Computed values

Cu3Sn(100) [Pmmn]/WSe2(0001) [P63/mmc] interface; r2SCAN+rVV10; shortest distance across: 2.72 Å; interface dipole: 0.49 eV
Cd0.6875Mg0.3125S0.75Se0.25/MgSe on InP(001); HSE06 with spin–orbit coupling; electron barrier from the first layer into the second: 0.905 eV; hole barrier from the first layer into the second: 0.208 eV; computed first layer's gap: 2.410 eV; computed second layer's gap: 3.524 eV
1L-MoSSe (S side down) on a TiSe2 electrode; r2SCAN+rVV10; unrelaxed work of separation: 0.279 J/m²; spacing: 3.36 Å; work function of the contact: 5.519 eV; change of vacuum level on adding the sheet: -0.802 eV
Pca21 ZrO2(110) on F-43m NbRuSb(110); r2SCAN+rVV10 with HSE06 band edges; valence offset (film less substrate): -3.76 eV; conduction offset (film less substrate): 0.75 eV
a-Ta0.6Dy0.4O2.1 gate dielectric on 4H-SiC; r2SCAN with hybrid band edges (remark: a learned potential made the glass; 4f levels left out); hole barrier: 2.558 eV
PdSi(111) [Pnma]/Bi2GeO5(110) [Cmc21] interface; r2SCAN+rVV10 (remark: this method failed a lab check: work of separation); work of separation: 1.58 J/m²
interstitial H at the SiO2/Si0.75Ge0.25(001) interface, incorporated dose: 1.66x10^14 at/cm2; HSE06 (remark: another sort of site lies lower; an idealized interface; this method failed its lab check); segregation energy (from the interior of Si0.75Ge0.25): -0.49 eV; potential step from the dopant (rise of SiO2's bands against Si0.75Ge0.25's): 0.00 eV
LaSn3(111) [Pm-3m]/Sb2Te3(0001) [R-3m] interface; r2SCAN+rVV10 (remark: this method failed a lab check: work of separation); work of separation: 0.52 J/m²
ScAu/6H-SiC(000-1) interface; r²SCAN; interface energy: 1.47 J/m²
TiN(001) on Al2O3(01−12) (corundum structure); r2SCAN+rVV10 with HSE06 band edges; electron barrier: 3.43 eV
Si(110)/NiSi2(110) heterointerface with Al atoms occupying Si sites, incorporated dose: 1.59x10^14 at/cm2; HSE06 (remark: an idealized interface; the same calculation in r2SCAN failed its lab check); electron barrier: 0.42 eV; hole barrier: 0.73 eV
HfMo2(110) [Fd-3m]/ZnS(110) [F-43m] interface; r2SCAN+rVV10; shortest distance across: 2.44 Å; interface dipole: -0.08 eV
crystalline HfNb deposited on a-HfO2, interfacial oxygen 7 nm⁻²; r²SCAN (remark: a learned potential made the glass); work function of the parted electrode: 4.158 eV; unrelaxed work of separation: 3.130 J/m²
Nb3Au(100) [Pm-3n]/WO3(001) [P4/nmm] interface; r2SCAN+rVV10 (remark: this method failed a lab check: work of separation); work of separation: 3.06 J/m²
BN(110) [F-43m]/InSb(110) [F-43m] interface; r2SCAN+rVV10; work of separation: 0.36 J/m²; shortest distance across: 2.49 Å; interface dipole: 0.87 eV
Mo(100) [Im-3m]/LuNbO4(110) [C2/c] interface; r2SCAN+rVV10; shortest distance across: 2.05 Å; interface dipole: 1.44 eV
La3Sn7/AlN(10-10) interface; r²SCAN; interface energy: 1.01 J/m²
CuBr(100) [F-43m]/ZnSnP2(100) [I-42d] interface, fit 2; r2SCAN+rVV10; shortest distance across: 2.16 Å
TaSe3(001) [P21/m]/SrPd5(10-10) [P6/mmm] interface; r2SCAN+rVV10; work of separation: 1.57 J/m²; shortest distance across: 2.43 Å; contact potential: 2.55 eV
Hg0.3125Mg0.6875Te/InSb on InSb(110); HSE06 with spin–orbit coupling (remark: this method failed a lab check: barrier for electrons); electron barrier from the first layer into the second: -0.549 eV
IrGa/AlGaN2(0001) interface; r2SCAN with HSE06 band edges (remark: this method failed its lab check); electron barrier: 1.84 eV; hole barrier: 2.35 eV
Pm-3n Nb3Ge(111) on Pna21 ZnCl2(100); r2SCAN+rVV10 (remark: this method failed a lab check: work of separation); work of separation: 1.90 J/m²
NiGe/Ge(111) interface; r2SCAN with HSE06 band edges; electron barrier: 0.66 eV; hole barrier: 0.00 eV [measured: NiGe on Ge: Schottky barrier for electrons 0.51 eV (single crystal, (100) face, n-type, P incorporated at interface, current-voltage), Schottky barrier for holes 0.49 eV (film, 298 K, sulfur-segregated interface, approximate, I-V thermionic emission)]
P4/mmm NbIr(101) on R-3c Al2O3(0001); r2SCAN+rVV10 (remark: this method failed a lab check: work of separation); work of separation: 2.09 J/m²
Zr2Rh/AlSb(001) interface; r2SCAN with HSE06 band edges (remark: this method failed its lab check); electron barrier: 0.81 eV; hole barrier: 0.76 eV
largely disordered Y3Pd deposited on a-ZrO2, interfacial oxygen 7 nm⁻²; r²SCAN (remark: a learned potential made the glass); work function of the parted electrode: 3.158 eV
crystalline Al3Re deposited on a-HfO2; r²SCAN (remark: a learned potential made the glass); work function of the parted electrode: 4.208 eV; unrelaxed work of separation: 2.509 J/m²
interface of β-Al0.5In0.25Ga1.25O3 with β-Al0.75Ga1.25O3 on β-Ga2O3(010); a dielectric-dependent hybrid with spin–orbit coupling (remark: this method failed a lab check: barrier for holes); hole barrier from the first layer into the second: 0.067 eV
Im-3m V(110) on C2/m Nb2Se(001); r2SCAN+rVV10; work of separation: 2.85 J/m²; shortest distance across: 2.54 Å; contact potential: 1.46 eV
Fd-3m HfMo2(111) on P63/mmc Al5C3N(0001); r2SCAN+rVV10 (remark: this method failed a lab check: work of separation); work of separation: 2.26 J/m²
Ge3N4(10-10) [P31c]/InAs(110) [F-43m]; r2SCAN+rVV10 with HSE06 band edges; valence offset (film less substrate): -1.52 eV; conduction offset (film less substrate): 2.01 eV
Nb3Sn(110) [Pm-3n]/PtO2(010) [Pnnm] interface; r2SCAN+rVV10; shortest distance across: 1.88 Å; interface dipole: -3.27 eV